Simulation summary

Ca3SnH2 (space group Cmcm) by r²SCAN -> one-dimensional r.m.s. amplitude of vibration of calcium atoms at 0 K 0.057 Å, one-dimensional r.m.s. amplitude of vibration of tin atoms at 0 K 0.043 Å, one-dimensional r.m.s. amplitude of vibration of hydrogen atoms at 0 K 0.134 Å
KAlBr4 (space group Pnna) by r²SCAN+rVV10 -> one-dimensional r.m.s. amplitude of vibration of potassium atoms at 0 K 0.071 Å, one-dimensional r.m.s. amplitude of vibration of aluminum atoms at 0 K 0.057 Å, one-dimensional r.m.s. amplitude of vibration of bromine atoms at 0 K 0.059 Å
double perovskite strontium yttrium ruthenate by r²SCAN -> one-dimensional r.m.s. amplitude of vibration of strontium atoms at 0 K 0.042 Å, one-dimensional r.m.s. amplitude of vibration of yttrium atoms at 0 K 0.033 Å, one-dimensional r.m.s. amplitude of vibration of ruthenium atoms at 0 K 0.029 Å, one-dimensional r.m.s. amplitude of vibration of oxygen atoms at 0 K 0.059 Å
orthorhombic gadolinium manganite by r²SCAN+U -> one-dimensional r.m.s. amplitude of vibration of gadolinium atoms at 0 K 0.031 Å, one-dimensional r.m.s. amplitude of vibration of manganese atoms at 0 K 0.037 Å, one-dimensional r.m.s. amplitude of vibration of oxygen atoms at 0 K 0.055 Å
DyMoO4F (space group P2_1/c) by r²SCAN -> one-dimensional r.m.s. amplitude of vibration of dysprosium atoms at 0 K 0.031 Å, one-dimensional r.m.s. amplitude of vibration of molybdenum atoms at 0 K 0.034 Å, one-dimensional r.m.s. amplitude of vibration of oxygen atoms at 0 K 0.061 Å, one-dimensional r.m.s. amplitude of vibration of fluorine atoms at 0 K 0.063 Å
ScGa2AlO6 (space group C2/c) by r²SCAN -> one-dimensional r.m.s. amplitude of vibration of scandium atoms at 0 K 0.041 Å, one-dimensional r.m.s. amplitude of vibration of gallium atoms at 0 K 0.036 Å, one-dimensional r.m.s. amplitude of vibration of aluminum atoms at 0 K 0.044 Å, one-dimensional r.m.s. amplitude of vibration of oxygen atoms at 0 K 0.052 Å
YZnSbO (space group P4/nmm) by r²SCAN -> one-dimensional r.m.s. amplitude of vibration of yttrium atoms at 0 K 0.039 Å, one-dimensional r.m.s. amplitude of vibration of zinc atoms at 0 K 0.052 Å, one-dimensional r.m.s. amplitude of vibration of antimony atoms at 0 K 0.042 Å, one-dimensional r.m.s. amplitude of vibration of oxygen atoms at 0 K 0.056 Å
PtAg3 (space group Pm-3m) by r²SCAN -> one-dimensional r.m.s. amplitude of vibration of platinum atoms at 0 K 0.033 Å, one-dimensional r.m.s. amplitude of vibration of silver atoms at 0 K 0.038 Å
kesterite AgCuZnSnSe4 by r²SCAN+rVV10 -> one-dimensional r.m.s. amplitude of vibration of silver atoms at 0 K 0.054 Å, one-dimensional r.m.s. amplitude of vibration of copper atoms at 0 K 0.056 Å, one-dimensional r.m.s. amplitude of vibration of zinc atoms at 0 K 0.050 Å, one-dimensional r.m.s. amplitude of vibration of tin atoms at 0 K 0.040 Å, one-dimensional r.m.s. amplitude of vibration of selenium atoms at 0 K 0.045 Å
Al2TeSe2 (space group I4_1md) by r²SCAN+rVV10 -> one-dimensional r.m.s. amplitude of vibration of aluminum atoms at 0 K 0.054 Å, one-dimensional r.m.s. amplitude of vibration of tellurium atoms at 0 K 0.047 Å, one-dimensional r.m.s. amplitude of vibration of selenium atoms at 0 K 0.045 Å
Sr2MgOsO6 (space group I4/m) by r²SCAN -> one-dimensional r.m.s. amplitude of vibration of strontium atoms at 0 K 0.042 Å, one-dimensional r.m.s. amplitude of vibration of magnesium atoms at 0 K 0.047 Å, one-dimensional r.m.s. amplitude of vibration of osmium atoms at 0 K 0.026 Å, one-dimensional r.m.s. amplitude of vibration of oxygen atoms at 0 K 0.060 Å
Dy4CrGa12 (space group Im-3m) by r²SCAN -> one-dimensional r.m.s. amplitude of vibration of dysprosium atoms at 0 K 0.034 Å, one-dimensional r.m.s. amplitude of vibration of chromium atoms at 0 K 0.045 Å, one-dimensional r.m.s. amplitude of vibration of gallium atoms at 0 K 0.045 Å
potassium bromoplatinite (space group P4/mmm) by r²SCAN+rVV10 -> one-dimensional r.m.s. amplitude of vibration of potassium atoms at 0 K 0.068 Å, one-dimensional r.m.s. amplitude of vibration of platinum atoms at 0 K 0.039 Å, one-dimensional r.m.s. amplitude of vibration of bromine atoms at 0 K 0.053 Å
Li2CaHfF8 (space group I-4) by r²SCAN -> one-dimensional r.m.s. amplitude of vibration of lithium atoms at 0 K 0.083 Å, one-dimensional r.m.s. amplitude of vibration of calcium atoms at 0 K 0.047 Å, one-dimensional r.m.s. amplitude of vibration of hafnium atoms at 0 K 0.030 Å, one-dimensional r.m.s. amplitude of vibration of fluorine atoms at 0 K 0.062 Å
Y3Zn11 (space group Immm) by r²SCAN -> one-dimensional r.m.s. amplitude of vibration of yttrium atoms at 0 K 0.041 Å, one-dimensional r.m.s. amplitude of vibration of zinc atoms at 0 K 0.047 Å
Ba2MnSe3 (space group Pnma) by r²SCAN+rVV10 -> one-dimensional r.m.s. amplitude of vibration of barium atoms at 0 K 0.040 Å, one-dimensional r.m.s. amplitude of vibration of manganese atoms at 0 K 0.048 Å, one-dimensional r.m.s. amplitude of vibration of selenium atoms at 0 K 0.045 Å
CsF2 (space group I4/mmm) by r²SCAN -> one-dimensional r.m.s. amplitude of vibration of cesium atoms at 0 K 0.049 Å, one-dimensional r.m.s. amplitude of vibration of fluorine atoms at 0 K 0.085 Å
KZn4Sb3O12 (space group R3) by r²SCAN -> one-dimensional r.m.s. amplitude of vibration of potassium atoms at 0 K 0.062 Å, one-dimensional r.m.s. amplitude of vibration of zinc atoms at 0 K 0.041 Å, one-dimensional r.m.s. amplitude of vibration of antimony atoms at 0 K 0.030 Å, one-dimensional r.m.s. amplitude of vibration of oxygen atoms at 0 K 0.055 Å
OsO3F2 (space group P21/c) by r²SCAN+rVV10 -> one-dimensional r.m.s. amplitude of vibration of osmium atoms at 0 K 0.034 Å, one-dimensional r.m.s. amplitude of vibration of oxygen atoms at 0 K 0.065 Å, one-dimensional r.m.s. amplitude of vibration of fluorine atoms at 0 K 0.064 Å
BaSr4Fe5O15 (space group P4/mmm) by r²SCAN+U -> one-dimensional r.m.s. amplitude of vibration of barium atoms at 0 K 0.032 Å, one-dimensional r.m.s. amplitude of vibration of strontium atoms at 0 K 0.039 Å, one-dimensional r.m.s. amplitude of vibration of iron atoms at 0 K 0.036 Å, one-dimensional r.m.s. amplitude of vibration of oxygen atoms at 0 K 0.061 Å
B-type scandium(III) oxide (space group C2/m) by r²SCAN -> one-dimensional r.m.s. amplitude of vibration of scandium atoms at 0 K 0.041 Å, one-dimensional r.m.s. amplitude of vibration of oxygen atoms at 0 K 0.054 Å
YAlTe2 (space group Pm) by r²SCAN+rVV10 -> one-dimensional r.m.s. amplitude of vibration of yttrium atoms at 0 K 0.040 Å, one-dimensional r.m.s. amplitude of vibration of aluminum atoms at 0 K 0.059 Å, one-dimensional r.m.s. amplitude of vibration of tellurium atoms at 0 K 0.038 Å
CuRuTeO6 (space group C2/c) by r²SCAN -> one-dimensional r.m.s. amplitude of vibration of copper atoms at 0 K 0.047 Å, one-dimensional r.m.s. amplitude of vibration of ruthenium atoms at 0 K 0.032 Å, one-dimensional r.m.s. amplitude of vibration of tellurium atoms at 0 K 0.031 Å, one-dimensional r.m.s. amplitude of vibration of oxygen atoms at 0 K 0.055 Å
Cs4Cu3F10 (space group C2) by r²SCAN -> one-dimensional r.m.s. amplitude of vibration of cesium atoms at 0 K 0.047 Å, one-dimensional r.m.s. amplitude of vibration of copper atoms at 0 K 0.046 Å, one-dimensional r.m.s. amplitude of vibration of fluorine atoms at 0 K 0.071 Å